formula, symmetry, functional, result
C13H8AgF3N4O3S2, "P-1, No. 2", r2SCAN+rVV10 shifted to the HSE06 gap, refractive index at 589 nm (at 28° from b) 1.59; refractive index at 589 nm (at 32° from c) 1.93; refractive index at 589 nm (at 34° from a) 2.18
PtCuSb, Cmce, DFT-r2SCAN, plasma frequency 4.62 eV; rms Fermi velocity 6.34 ×10⁵ m/s; resistivity times mean free path 15.6 ×10⁻¹⁶ Ω m²; lowest plasma frequency 3.19 eV; highest plasma frequency 5.25 eV; resistivity times mean free path along best axis 12.0 ×10⁻¹⁶ Ω m²
NiPdZn2, "Fm-3m, No. 225", DFT-r2SCAN, mean Bader charge (Ni) -0.13 e; mean Bader charge (Pd) -0.60 e; mean Bader charge (Zn) 0.37 e
In2SnGeBr6, "P4mm, No. 99", r2SCAN+rVV10, distance to the next valence band 2.11 eV
ZnGaON, "P1, No. 1", DFT-r2SCAN, "electrons per atom (filled shells, Zn 3d) 9.9; band centre from the Fermi level (filled shells, Zn 3d) -6.36 eV; electrons per atom (filled shells, Ga 4s) 0.7; band centre from the Fermi level (filled shells, Ga 4s) -7.84 eV; electrons per atom (filled shells, Ga 4p) 0.9; band centre from the Fermi level (filled shells, Ga 4p) -5.31 eV"
Na2ZnCoF7, "Imma, No. 74", r2SCAN+U, magnetic moment 0.00 μB/atom
NiPdCuSn, "I-4m2, No. 119", DFT-r2SCAN, states at the Fermi level per eV per atom of its element (Ni 3d) 0.62; states at the Fermi level per eV per atom of its element (Pd 4d) 0.25; states at the Fermi level per eV per atom of its element (Cu 3d) 0.093; states at the Fermi level per eV per atom of its element (Sn 5s) 0.053; states at the Fermi level per eV per atom of its element (Sn 5p) 0.43
BiInS2, P21/m, r2SCAN+rVV10, "electrons per atom (filled shells, Bi 6s) 1.9; band centre from the valence band top (filled shells, Bi 6s) -10.69 eV; electrons per atom (filled shells, Bi 6p) 2.4; electrons per atom (filled shells, In 5s) 1.3; band centre from the valence band top (filled shells, In 5s) -4.63 eV; electrons per atom (filled shells, In 5p) 1.5"